DFT results

r2SCAN+rVV10 predicts that K2TiPo3 (#15) has a number of electrons in occupied 3p states per K atom of 6.0, a normalized first moment of the occupied K 3p projected density of states about the VBM of -14.54 eV, a number of electrons in occupied 3d states per Ti atom of 2.7, a normalized first moment of the occupied Ti 3d projected density of states about the VBM of -1.91 eV, a number of electrons in occupied 6p states per Po atom of 4.7 and a normalized first moment of the occupied Po 6p projected density of states about the VBM of -1.97 eV.